Crystal, Symmetry, System, Method, Remark, Result
2H-MoTe2 (P63/mmc) with I on 2.08% of the Te sites (5.4×10²⁰ cm⁻³), -, "bulk layered crystal, periodic array of neutral dopants, at the undoped r2SCAN+rVV10 lattice, no spin-orbit coupling", TASK on r2SCAN+rVV10 geometries, not checked against measurements, Fermi level above the conduction band edge (undoped host with as many electrons in rigid bands) 0.073 eV; density of states at the Fermi level (undoped host with as many electrons in rigid bands) 1.2e+22 per eV per cm³
amorphous oxide of Ga and Zn in the atomic ratio 1:2, -, "O atom (bonded to 2 Ga and 2 Zn; 2.79 Å from the defect) at an O vacancy holding one H (charge +1; as H on metal; the missing O was bonded to 1 Ga and 2 Zn; nearest metals Ga at 1.7 Å, Zn at 2.0 Å, Zn at 2.1 Å, Ga at 3.0 Å and Zn at 3.4 Å)", LAK on r2SCAN geometries, such values missed their lab check; a learned potential made the glass, quadrupole coupling C_Q of ¹⁷O 2.35 MHz
"Pca2₁ ZrO2 with 6.25% Ga on cation sites, compensated by vacancies on 1.56% of O sites", -, "(001) film at -2% biaxial strain, one quasi-random Zr30Ga2O63 cell, uniform polarization reversal with the polar and spacer layers swapping roles", HSE06 on r2SCAN+rVV10 geometries, not checked against measurements; probably an upper bound, switching barrier 33.3 meV per formula unit
layer-ordered wurtzite AlN with dopants filling adjoining basal planes in succession (Mg on 25% and Hf on 25% of all cation sites), -, "stress-free, Al24Mg12Hf12N48 cell, single domain", DFT-r2SCAN, the same calculation in r2SCAN+rVV10 missed its lab check, "piezoelectric constant d33 9.8 pm/V; piezoelectric constant d31 -4.1 pm/V; piezoelectric constant d15 -5.8 pm/V; piezoelectric constant d33,f of a clamped film (along c) 5.86 pm/V"
zinc-blende silicon carbide, -, "Sc-on-Si substitution (Sc_{Si}), 3C polytype, charge 0, spin 1/2, about C3v symmetry, nucleus: Si with 4 C at 1.84 to 1.90 Å, 3.86 Å from the atom with the most spin, mean of 6 alike", r2SCAN on HSE06 geometries, the isotropic part lacks core polarization, isotropic ²⁹Si hyperfine coupling a 0.93 MHz; axial ²⁹Si hyperfine coupling b (A∥ = a + 2b) -0.25 MHz
polar orthorhombic (Pca21) Hf0.5Zr0.5O2 with Mg on 6.25% of the cation sites and compensating vacancies on 3.12% of the O sites, -, "(001) film at +2% biaxial strain, one quasi-random Hf15Zr15Mg2O62 cell", r2SCAN+rVV10, -, mean bond length of Mg 2.084 Å
Al2O3 on InGaZn4O7 (both amorphous), -, Ga atom (bonded to 4 O at 1.81 to 1.96 Å; 2.9 Å from the defect's centre; 0.1 Å into the amorphous InGaZn4O7 from the interface) at an O vacancy with added F (charge +1; 0.3 Å into the amorphous Al2O3 from the interface) in a stack, PBEsol ΔSCF on HSE06 geometries, atoms' shifts narrowly missed their lab check; one small model of the interface, core-level Ga 2p binding-energy shift (relative to the mean line inside the amorphous InGaZn4O7 without the defect) 1.33 eV; initial-state part of the Ga 2p shift (relative to the mean line inside the amorphous InGaZn4O7 without the defect) 1.18 eV; final-state (screening) part of the Ga 2p shift (relative to the mean line inside the amorphous InGaZn4O7 without the defect) 0.15 eV
bulkward diffusion of N at C54-phase TiSi2(131) (Si/Ti termination), -, "axes a < b < c, the most weakly bound atom of an adsorbed layer of 5.4 N atoms/nm² (4 per cell), with the others left on the surface, from its most stable site on the surface to that up to 2.15 Å deep", RPBE + harmonic transition-state theory on rescaled rev-vdW-DF2 geometries and vibrations, not checked against measurements; a lower route may have been missed, log10 of the rate constant in s⁻¹ (200 °C) 0.5; log10 of the rate constant in s⁻¹ (300 °C) 2.7; log10 of the rate constant in s⁻¹ (400 °C) 4.3
otherwise H-terminated Si(001)-(2×1), -, "reaction C3H7* → H* + C3H6(g) (β-hydride elimination; the group's β H atom goes to the Si atom that bore the alkyl) at the two atoms of one dimer (Si-C3H7 and Si-H), 2.36 nm² cell", transition-state theory on HSE06-D3(BJ)//r2SCAN+rVV10, not checked against measurements, log10 of the rate constant of crossing the barrier in s⁻¹ (400 °C) -10.1; log10 of the rate constant of crossing the barrier in s⁻¹ (600 °C) -4.6; log10 of the rate constant of crossing the barrier in s⁻¹ (800 °C) -1.2; log10 of the rate constant of crossing the barrier in s⁻¹ (1000 °C) 1.2
borosilicate glass with four B to 15 Si (modelled as Si30B8O72), -, "reaction B-O + H2 → B-H + H-O of one molecule with one B-O bond, at one 1.37 Å bond picked for a low transition state, with the attacked B bonded to 3 O, and the leaving O to 1 B and 1 Si at an angle of 124° to the bond, with the molecule beside it, before it reacts", r2SCAN+rVV10, the glass is a bond-switching model, distance from the attacked B to the leaving O 1.37 Å; distance from the attacked B to the molecule's attacking H 2.72 Å; distance from the molecule's attacking H to the transferred H 0.75 Å; distance from the leaving O to the transferred H 2.73 Å
solid C18H54AsN3Si6 (SMILES C[Si](C)(C)N([As](N([Si](C)(C)C)[Si](C)(C)C)N([Si](C)(C)C)[Si](C)(C)C)[Si](C)(C)C), -, "molecular crystal, space group P21/c, 4 formula units per primitive cell, an ordered model of a disordered crystal", rev-vdW-DF2, -, density 1.179 g/cm³; lattice constant along the unique axis 20.749 Å
aqueous cleavage of the Ge-Ge bond of GeH3-GeH3 (a cluster model of germanium) by OH⁻ with N(CH3)4⁺, -, "3 further explicit waters, etchant at 1 mol/L, its parts already together, direct path with no adduct", PBE0-D3(BJ)/SMD//B3LYP-D4, this method missed its lab check; the change with temperature is unreliable; a structure keeps a stray imaginary mode; ωB97M-V's barriers for Ge and SiGe are far above those from measured etch rates, "log10 of the Eyring rate per bond in s⁻¹ (80 °C, 1 mol/L of preassociated etchant) -2.7"
a-InGaZnO (In:Ga:Zn = 1:4:1), -, "O atom (bonded to 3 Ga; 3.68 Å from the defect) at interstitial H (charge +1; as a hydroxyl; nearest metals Zn at 2.4 Å, Ga at 2.6 Å, In at 2.7 Å, Ga at 2.9 Å and Ga at 3.3 Å)", LAK on r2SCAN geometries, such values missed their lab check; a learned potential made the glass, quadrupole coupling C_Q of ¹⁷O 5.45 MHz
NiSi (nickel monosilicide), "Pnma, #62", "MnP-type structure, axes b < a < c, in uniaxial strain normal to (001), lateral lattice held", DFT-r2SCAN, past the first instability in r2SCAN, strain energy (at 12% tensile strain) 104.1 meV/atom; strain energy (at 15% tensile strain) 150.2 meV/atom; strain energy (at 18% tensile strain) 198.1 meV/atom; strain energy (at 18.8% tensile strain) 210.2 meV/atom; strain energy (at 19.5% tensile strain) 222.3 meV/atom
wurtzite AlN, P63mc, "P on Al's site, net spin 0 μB at charge 0 and 1 μB at charge -1", DFT-HSE06, one charge is never the lowest (negative U); such values missed their lab check, "relaxation energy (charge 0, from the geometry of charge -1) 1.96 eV; Huang Rhys factor (charge 0, from the geometry of charge -1) 30; effective phonon energy (charge 0, along the 0/-1 configuration coordinate) 62 meV; effective phonon energy (charge -1, along the 0/-1 configuration coordinate) 37 meV; emission width at 0 K (hole capture at charge -1) 0.57 eV"
Hf(C6H4NO2)(OH)5²⁻ (aq), -, "pentagonal bipyramidal, singlet, ligand bound by 1 carboxyl O and 1 ring N; ligand, in any protonation state: picolinate", ωB97M-V/SMD//B3LYP-D4 with no outer waters, -, intrinsic atomic orbital charge on Hf 1.60 e; intrinsic atomic orbital charge on the picolinate ligand -0.61 e; mean intrinsic atomic orbital charge per hydroxide ligand -0.60 e; intrinsic atomic orbital charge on the most positive H 0.372 e
short-circuited Ta(110)/wurtzite Zn0.67Mg0.33O(0001)/Ta(110) capacitor, -, "8 cation planes thick, ordered alloy with zigzag chains of the rarer cation, bcc Ta strained to fit the film, single domain", PBEsol on r2SCAN+rVV10 geometries, "the same calculation in r2SCAN+rVV10 missed its lab check; an interface reacted; carriers spilled into the film in r2SCAN+rVV10, so barriers and fields reflect a pinned band edge, not the interface; includes any change in the interface's bonding", change in the electron barrier on polarization switching (pointing away from the electrode minus toward it) -0.04 eV
"bare, unpassivated (-111) surface of the monoclinic polymorph of HfO2", -, "C atom (in C4H10N; bonded to 3 H and C; one of 2 alike) of the adsorbed product of the step SiH2(NEt2)2 → SiH2(NEt2)* + NEt2*, coverage 0.76 per nm²", r2SCAN ΔSCF on r2SCAN+rVV10 geometries, "its lab check passed, but had no case like this; the product may have lower forms", "core-level C 1s binding energy (from the vacuum level of the adsorbate-free surface, calibrated to one measured line) 289.45 eV"
a-InGaZnO (In:Ga:Zn = 2:1:2), -, "In atom (neighbours O at 2.11, 2.15, 2.23, 2.23, 2.29 and 2.36 Å; nearest metal Ga at 3.15 Å; 3.82 Å from the defect) at an O vacancy (charge +2; the missing O was bonded to 1 In, 1 Ga and 1 Zn; nearest metals Ga at 1.9 Å, Zn at 2.0 Å, In at 2.6 Å, Ga at 3.3 Å and Ga at 3.3 Å)", LAK ΔSCF on r2SCAN geometries, "not checked against measurements; a learned potential made the glass; includes a lasting rearrangement of the glass; without the cell's charged background, about 0.2 eV higher per unit of positive charge", core-level In 3d binding-energy shift (relative to its element's mean in the defect-free film) 0.41 eV
CHOH on the Ir(111) surface at a hexafluoroacetylacetonate precoverage of 1.9 nm⁻², -, "1.61 nm² cell, hfac: hexafluoroacetylacetonate", rev-vdW-DF2, this method missed its lab check on clean surfaces; the clean surface's cell may differ in width, change in adsorption energy from the clean surface (positive if weaker) -0.06 eV
the gas-phase oxidative addition NbHCp2 + H2O → NbH2Cp2(OH), -, -, r2SCAN-D4//ωB97X-D3(BJ), the same calculation in ωB97M-V missed its lab check on transition metals' reaction enthalpies, reaction enthalpy at 298 K -94.8 kJ/mol
gaseous AsEt, -, name: ethylarsenic, G0W0@ωB97X-D3(BJ)//ωB97X-D3(BJ), not checked against measurements, "binding energy of occupied level 7 (counted from the highest, with levels of like energy grouped) 14.8 eV; binding energy of occupied level 8 (counted from the highest, with levels of like energy grouped) 15.7 eV; binding energy of occupied level 9 (counted from the highest, with levels of like energy grouped) 16.8 eV; binding energy of occupied level 10 (counted from the highest, with levels of like energy grouped) 18.3 eV; binding energy of occupied level 11 (counted from the highest, with levels of like energy grouped) 20.8 eV; binding energy of occupied level 12 (counted from the highest, with levels of like energy grouped) 21.0 eV"
"hydroxylated α-Al2O3(0001), with 15.3 bridging OH per nm²", -, "W atom (in Cl4W; bonded to 4 Cl, and to O of the surface) of the adsorbed product of the step O-H* + WCl5 → O-WCl4* + HCl, coverage 0.73 per nm²", r2SCAN ΔSCF on r2SCAN+rVV10 geometries, "not checked against measurements; the product may have lower forms; less sure, as electrons probably drifted into a level that the hole pulls down; about the mean of a spin-split line; less sure for a transition metal in a compound", core-level W 4f7/2 binding-energy shift (relative to W bonded to 6 F in gaseous WF6) -6.68 eV; final-state (screening) part of the W 4f7/2 shift (relative to W bonded to 6 F in gaseous WF6) -2.01 eV
wurtzite BeO, P63mc, "B on Be's site next to B on Be's site, charge -2, C1 symmetry, atom: the defect's B with the shorter distance to its nearest O, with 2 O, 1 B and 2 Be as neighbours", DFT-r2SCAN, -, "single-atom (Einstein) wavenumber (stiffest axis, with all other atoms held) 1126 cm-1; single-atom (Einstein) wavenumber (middle axis, with all other atoms held) 792 cm-1; single-atom (Einstein) wavenumber (softest axis, with all other atoms held) 664 cm-1"